DFT results

We ran GGA-PBEsol on Ti5Si3C (P63/mcm) and found that its formation energy is -0.9 eV atom⁻¹.
We ran r2SCAN meta-GGA on Ga1 Rh2 Sr2 (C2/c) and found that its formation energy is -0.5 eV atom⁻¹.
We ran r2SCAN meta-GGA on Zn3Al2SeS5 (R3) and found that its formation energy is -1.1 eV atom⁻¹.
We ran r2SCAN+rVV10 on As1 La1 Li1 (P-6m2) and found that its formation energy is -1.2 eV atom⁻¹.
When Ga2 Ti1 Zn1 (P4/mmm) is calculated with r2SCAN+rVV10, the formation energy is -0.4 eV atom⁻¹.
We ran r2SCAN+rVV10 on Ba1 F4 Mg1 (Cmcm) and found that its formation energy is -4.1 eV atom⁻¹.
We ran r2SCAN meta-GGA on ordered Ta$_{0.5}$Nb$_{0.5}$O$_{2}$ (I4$_{1}$) and found that its formation energy is -2.8 eV atom⁻¹.
When Ba1 Er2 Te4 (Pnma) is calculated with r2SCAN+rVV10, the formation energy is -1.8 eV atom⁻¹.
When Mg3 N4 W1 (Pmn2$_{1}$) is calculated with r2SCANh, the formation energy is -1.1 eV atom⁻¹.
We ran r2SCAN meta-GGA on Rh5 Sn1 Ti2 (Pbam) and found that its formation energy is -0.8 eV atom⁻¹.
When Na2LiAlP2 (Cmce) is calculated with r2SCAN+rVV10, the formation energy is -0.8 eV atom⁻¹.
We ran r2SCAN+rVV10 on white P (P-1) and found that its formation energy is 0.2 eV atom⁻¹. In the lab, P (red) shows a formation enthalpy of -17.6 kJ/mol (298.15 K).